Calculated properties

| crystal | symmetry | functional | heat of formation [eV/atom] |
|---|---|---|---|
| BaAl2Se2S2 | Cccm | r2SCAN+rVV10 | -1.6 |
| Fe2Ir5Ni | I4/mmm | DFT-r2SCAN | -0.1 |
| Bi3La2MgRh4 | P-4m2 | DFT-r2SCAN | -0.6 |
| CoCuGeIr | F-43m | DFT-r2SCAN | -0.1 |
| CoGeHf | P-62m | DFT-r2SCAN | -0.6 |
| ordered BaIn0.5Ga0.5 | Amm2 | DFT-r2SCAN | -0.5 |
| Cu2Sb-type manganese aluminum germanide | - | DFT-r2SCAN | -0.2 |
| Mg3Rh5 | Cmmm | DFT-r2SCAN | -0.3 |
| iron diboride (FeB2) | Pmmn | DFT-r2SCAN | -0.1 |
| NaP2S6Yb | P-1 | r2SCAN+rVV10 | -0.9 |
| NiTe5V | Cmcm | r2SCAN+rVV10 | -0.3 |
| NiPd2Pt | P4/mmm | DFT-r2SCAN | 0.0 |
| CoGaSrZn2 | P4/mmm | DFT-r2SCAN | -0.2 |
| Bi3Te8Tl3U | R-3m | r2SCAN+rVV10 | -0.4 |
| AgAlGaZr | Pmmm | DFT-r2SCAN | -0.4 |
| TbRu2Ge2 | I4/mmm | DFT-r2SCAN | -0.7 |